{"compound": "amorphous SiO2 with 4.1 OH per nm²", "system": "etch step (*O)SiF3 + CH2F2(g) → *OCH2F + SiF4(g) (CH2F2 breaking the last Si-O back bond; once the site has reacted with 2 HF), at the Si that starts bonded to F at 1.56, F at 1.57, F at 1.57 and O at 1.60 Å, whose 1.60 Å bond breaks, 1.45 nm² cell", "method": "r²SCAN+rVV10", "remark": "one patch of a glass that a learned potential made; one site of one small amorphous model; the surface is metastable, as it has a lower form", "zero-point correction to the activation barrier (from the adsorbed state) [eV]": -0.06, "zero-point correction to the transition-state energy (relative to the separated reactants) [eV]": -0.03, "zero-point correction to the adsorption energy before reaction [eV]": 0.03, "zero-point correction to the reaction energy (from the separated reactants to the separated products) [eV]": 0.01}
{"compound": "clean Si(001)-2×1 with +1.5% in-plane biaxial strain", "system": "reaction AsH3(g) → AsH2* + H* (dissociative adsorption) at the two atoms of one dimer (bare Si and bare Si), 2.44 nm² simulation cell", "method": "r²SCAN+rVV10", "zero-point correction to the activation barrier (from the adsorbed state) [eV]": -0.09, "zero-point correction to the transition-state energy (relative to the separated reactants) [eV]": -0.01, "zero-point correction to the adsorption energy before reaction [eV]": 0.08, "zero-point correction to the reaction energy (from the separated reactants to the product) [eV]": 0.07}